Ca and V co-doped wurtzite AlN (33.3% and 16.7% of cation sites, respectively), fully relaxed Al24Ca16V8N48 supercell, one special quasi-random structure by HSE06 on r²SCAN+rVV10 geometries (remark: this method missed its lab check) => calculated band gap (counting any defect levels) 1.62 eV
La3Ge3Cl2 [C2/m], r2SCAN structure, axes b < c < a by r²SCAN with spin–orbit coupling + Boltzmann transport with a constant mean free path (remark: not checked against measurements; without dispersion, so weakly bound layers or chains may lie too far apart) => transverse orbital magnetoresistance Δρ/ρ (averaged over three axes, with field times mean free path at 100 T nm) 2.4 %, transverse orbital magnetoresistance Δρ/ρ (averaged over three axes, with field times mean free path at 1000 T nm) 56 %, longitudinal orbital magnetoresistance Δρ/ρ (averaged over three axes, with field times mean free path at 100 T nm) 1.3 %, longitudinal orbital magnetoresistance Δρ/ρ (averaged over three axes, with field times mean free path at 1000 T nm) 19 %
bare Rh(111), N atom (in C6H18N3Sn; bonded to 2 C and Sn) of reacted Sn(NMe2)4 (split into C6H18N3Sn (on Rh) and C2H6N (on Rh)), coverage 1.01 per nm² by r²SCAN on r²SCAN+rVV10 geometries (remark: other products may be lower) => Bader charge of N (ground state) -1.27 e
reaction HOCH2CH2OH(g) → CH2CH2OH(g) + OH(g), parent molecule: ethylene glycol by B2GP-PLYP-D3(BJ)//ωB97X-D3(BJ) (remark: not checked against measurements) => bond dissociation energy at 0 K 3.96 eV